A surface Ir atom (bonded to 9 Ir, and to N of the adsorbate; 1.1 Å below the adsorbate-free surface's top heavy atom) beside intact adsorbed HNMe2 on (2×2)-O_fcc/Ir(111) at θ_O = 0.25 (adsorbate coverage of 0.98 per nm²) was studied in r2SCAN+rVV10, where its shortest Ir–Ir bond length equals 2.71 Å, its length of the longest iridium–iridium bond equals 2.79 Å and its interatomic distance of the Ir-N bond (substrate to adsorbate) equals 2.20 Å.